Computed values

## YCoC (P42/mmc), at 300 K
DFT (r2SCAN) results
median speed of heat-carrying phonons along the highest-κ direction: 2.5 km s⁻¹
median lifetime of heat-carrying phonons along the direction of highest thermal conductivity: 20 ps